{"formula": "a single Mn adatom at a B step (with a triangular microfacet) of Ru(0001)", "xc": "PBEsol", "minimum Ru distance at the step's foot [Å]": 2.45, "Bader atomic charge at the step foot [e]": 0.50, "absolute Hirshfeld spin magnetic moment at the base of the step [μB]": 3.72}
{"formula": "single W adatom on Ru(1 ML, pseudomorphic)/Pt(111)", "xc": "PBEsol", "remark": "the added element's arrangement is assumed", "shortest distance to an Ru atom at the transition state of the lowest-barrier hop [Å]": 2.25, "saddle-point height over the outermost atom of the clean surface, lowest-energy hopping path [Å]": 1.55, "q_Bader at the saddle point of the easiest hop [e]": 0.51, "adatom spin moment magnitude (Hirshfeld) at the lowest-barrier hopping saddle point [μB]": 0.00}